Simulation summary

Q: What does r²SCAN+SOC give for the (112̄0) face of rubidium chromium selenide (RbCrSe₂) [No. 160] (3.8 Å thick film)?
A: The net spin moment is 0.75 μB per atom.

Q: What does hybrid DFT (HSE06) give for barium iridium bismuth oxide (Ba₂IrBiO₆) [No. 2] (remark: doubtful)?
A: The net spin moment is 0.20 μB per atom.

Q: What does DFT (PBEsol) give for the (100) face of plutonium oxyfluoride (PuOF) [No. 129] (9.8 Å thick film)?
A: The net spin moment is 1.67 μB per atom.

Task: estimate the HSE03 result for PbRuTeO6 [P312].
Answer: net spin moment 0.22 μB per atom

Q: What does r²SCAN+rVV10 give for lead manganese bromide (PbMn₂Br₆) [No. 12]?
A: The net spin moment is 1.11 μB per atom.

Q: What does r²SCAN+rVV10 give for the (110) face of Mn-Co compound MnCo₄ [No. 87] (3.9 Å thick film)?
A: The net spin moment is 2.30 μB per atom.

Q: What does r²SCAN+rVV10 give for Fe5Pd7 [C2/m]?
A: The net spin moment is 1.48 μB per atom.

Task: estimate the rVV10 result for iron cobalt telluride (FeCoTe₄) [No. 10].
Answer: net spin moment 0.21 μB per atom

Q: What does hybrid DFT (HSE06) give for the (111) face of nickel nitride (Ni₈N) [No. 225] (12.3 Å thick film)?
A: The net spin moment is 0.67 μB per atom.

Q: What does hybrid DFT (HSE06) give for a (010) film of Ru-Cu-Al compound Ru₂CuAl₃ (film thickness ~12 Å, {110}-oriented with respect to the parent cubic axes, Co in place of the outermost Ru)?
A: The net spin moment is 0.28 μB per atom.

Q: What does DFT (r2SCAN) give for the (001) face of nickel gallium oxide (NiGaO₃) [No. 148] (8.8 Å thick film)?
A: The net spin moment is 0.20 μB per atom.

Task: estimate the vdW-DF2 result for barium vanadium sulfide (Ba₂VS₄) [No. 11].
Answer: net spin moment 0.14 μB per atom

Q: What does DFT (r2SCAN) give for the (101) face of Co-Pd-Ni compound Co₃PdNi₂ [No. 123] (4.9 Å thick film)?
A: The net spin moment is 1.29 μB per atom.

Q: What does PBEsol+SOC give for the (110) face of plutonium monobismuthide (PuBi) [No. 225] (13.4 Å thick film) (remark: not the ground state)?
A: The net spin moment is 2.42 μB per atom.

Q: What does hybrid DFT (HSE06) give for the (11-20) surface of Mn4AlSnC2 [P-6m2] (7.3 Å film) (remark: not the ground state)?
A: The net spin moment is 1.44 μB per atom.

Task: estimate the HISS result for the (101) face of rubidium cobalt selenide (RbCo₂Se₂) [No. 139] (3.7 Å thick film).
Answer: net spin moment 0.92 μB per atom

Q: What does hybrid DFT (HSE06) give for the (010) face of Mn-Cu-Zn compound MnCu₂Zn₆ [No. 12] (3.8 Å thick film) (remark: not the ground state)?
A: The net spin moment is 0.47 μB per atom.

Task: estimate the hybrid DFT (HSE06) result for the (100) face of potassium sodium chromium oxide (KNa₂CrO₄) [No. 121] (8.6 Å thick film).
Answer: net spin moment 0.12 μB per atom

Q: What does N12 give for SmNi2Si2 [I4/mmm]?
A: The net spin moment is 1.14 μB per atom.

Task: estimate the PBEsol+SOC result for a (001) film of Nb-Ru compound Nb₂Ru (ca. 10 Å thick, outermost niobium exchanged for vanadium).
Answer: net spin moment 0.74 μB per atom

Task: estimate the DFT (r2SCAN) result for sodium thulium sulfide (NaTmS₂) [No. 166].
Answer: net spin moment 0.50 μB per atom

Q: What does rVV10 give for niobium vanadium sulfide (NbV₂S₆) [No. 162]?
A: The net spin moment is 0.20 μB per atom.

Q: What does hybrid DFT (HSE06) give for the (010) face of barium silver vanadium sulfide (BaAg₂VS₄) [No. 23] (7.0 Å thick film)?
A: The net spin moment is 0.12 μB per atom.

Task: estimate the hybrid DFT (HSE06) result for the (10-10) surface of BaCrS3 [P63/mmc] (17.1 Å film).
Answer: net spin moment 0.40 μB per atom